| Compound | Symmetry | Case | Functional | Remark | Result |
|---|---|---|---|---|---|
| IrCo5Al2 | #38 | neutral Al_Co defect (site 1 of 3), 32-atom host supercell, chemical potentials taken from the elemental phases | MACE-MPA-0 (machine-learned potential) | doubtful: the cells may differ in a second way, such as a distortion that only some of them made, so their differences needn't come from the stated change | formation energy E_f -0.79 eV |
| BaPbF6 | R-3 | (11-20) surface, 7.4 Å film | r²SCAN | - | E_vac − E_CBM 5.67 eV |
| HfSnS3Te | #156 | Cl_S defect (site 1 of 3), 1 in every 12 substituted | SevenNet-0 (machine-learned potential) | doubtful: it includes the strain energy of another functional's geometry | substitution energy E_sub -0.39 eV |
| Rb3CoH6 | #225 | - | MACE-MPA-0 (machine-learned potential) | - | lowest ω_opt(Γ) (< 0 if imaginary) 79.17 cm-1 |
| Ag2GeS2Se | Cmc21 | - | LAK | doubtful: it includes the strain energy of another functional's geometry | formation energy -0.36 eV atom⁻¹ |
| CoPdSi4 | #166 | neutral V_Pd defect, 24 atoms/cell | OFR2 | - | density of states within about 0.4 eV of the Fermi energy 0.286 states/eV per atom |
| MgNi2P2(100) surface | #139 | 7.6 Å thick film | r²SCAN | - | specific surface energy 1.17 J/m² |
| CeCo12B6 | #166 | neutral V_Co defect (4-fold site), 38-atom host supercell, chemical potentials taken from the elemental phases | r²SCAN | doubtful: it includes the strain energy of another functional's geometry | formation energy E_f 2.25 eV |
| In3Al5PAs7 | #8 | Si_Al defect (site 2 of 5), 1 in every 15 substituted | PBEsol | doubtful | calculated maximum bandgap in the neighbourhood of the Fermi energy 0.299 eV |
| Ag2GeS2Te | Imm2 | (100) surface, 6.2 Å film | PBEsol | - | E_vac − E_CBM 4.74 eV |
| Co2Pt2Cu3(001) surface | #12 | 11.9 Å thick film | PBEsol | - | specific surface energy 2.30 J/m² |
| TiIrCo4 | #216 | Fe_Co defect, 1 in every 16 substituted | PBEsol+DMFT | - | largest lasting magnetic moment of any d shell in the paramagnetic regime 1.838 μB; instantaneous d-shell moment (maximum over sites) 2.364 μB |
| Ti3Se2 | I4/mmm | sheet, 2 layers | mBEEF | - | density of states within about 0.2 eV of the Fermi energy 0.407 states/eV per atom |
| Y7Pd2S2(010) surface | #44 | 14.9 Å thick film | HSE06 | doubtful: it includes the strain energy of another functional's geometry | specific surface energy 1.41 J/m² |
| YPdZn4 | #216 | - | r²SCAN | - | density of states within about 0.4 eV of the Fermi energy 0.516 states/eV per atom |
| SnSi2Ge3 | P21 | neutral Sn-on-Si antisite (site 2 of 2), 24-atom cell | HSE06 | - | density of states within about 0.4 eV of the Fermi energy 0.034 states/eV per atom |